Computed values

AgSrZn2 (R3m) by r2SCAN => average Bader volume of Sr 22.2 Å³, average Bader volume of Ag 27.6 Å³, average Bader volume of Zn 22.2 Å³
Ag4CaY (Cmmm) by r2SCAN => average Bader volume of Ca 13.3 Å³, average Bader volume of Y 16.3 Å³, average Bader volume of Ag 24.7 Å³
Sc12FeIn3 (Cmmm) by r2SCAN => average Bader volume of Sc 16.1 Å³, average Bader volume of Fe 35.5 Å³, average Bader volume of In 40.3 Å³
NbRuSi (Ima2) by r2SCAN => average Bader volume of Nb 13.3 Å³, average Bader volume of Ru 16.8 Å³, average Bader volume of Si 13.7 Å³
Bi2In2La5 (Cmce) by r²SCAN+rVV10 => average Bader volume of La 27.0 Å³, average Bader volume of In 39.7 Å³, average Bader volume of Bi 46.6 Å³
BaIn3Ni2 (Cmcm) by r2SCAN => average Bader volume of Ba 28.1 Å³, average Bader volume of Ni 16.7 Å³, average Bader volume of In 23.5 Å³
F5NbORb2 (I4mm) by r2SCAN => average Bader volume of Rb 26.4 Å³, average Bader volume of Nb 8.8 Å³, average Bader volume of O 18.5 Å³, average Bader volume of F 17.0 Å³
As2Au2Ba (P21/m) by r2SCAN => average Bader volume of Ba 25.3 Å³, average Bader volume of Au 23.6 Å³, average Bader volume of As 21.8 Å³
Cl6CsFe2Tl (C2/c) by r²SCAN+U+rVV10 => average Bader volume of Cs 38.7 Å³, average Bader volume of Tl 31.5 Å³, average Bader volume of Fe 13.7 Å³, average Bader volume of Cl 33.4 Å³
PtRu6V5 (Immm) by r2SCAN => average Bader volume of V 9.2 Å³, average Bader volume of Ru 16.6 Å³, average Bader volume of Pt 17.6 Å³
Cu4AuZn4 (I4/mmm) by r2SCAN => average Bader volume of Cu 12.3 Å³, average Bader volume of Au 18.8 Å³, average Bader volume of Zn 12.6 Å³
HfMg2MnO6 (R3) by r²SCAN+U => average Bader volume of Mg 4.7 Å³, average Bader volume of Mn 6.8 Å³, average Bader volume of Hf 9.9 Å³, average Bader volume of O 13.0 Å³
AgCl6NaSn2 (R3) by r²SCAN+rVV10 => average Bader volume of Na 9.1 Å³, average Bader volume of Ag 20.9 Å³, average Bader volume of Sn 25.7 Å³, average Bader volume of Cl 31.9 Å³
Li3Sc2HfS6 (C2/m) by r2SCAN => average Bader volume of Li 3.6 Å³, average Bader volume of Sc 10.2 Å³, average Bader volume of Hf 12.4 Å³, average Bader volume of S 28.1 Å³
Cl18Nb6Rb2Sr (R-3) by r²SCAN+rVV10 => average Bader volume of Rb 27.4 Å³, average Bader volume of Sr 18.8 Å³, average Bader volume of Nb 13.7 Å³, average Bader volume of Cl 27.7 Å³
As2Se3 (P21/m) by r²SCAN+rVV10 => average Bader volume of As 18.2 Å³, average Bader volume of Se 27.7 Å³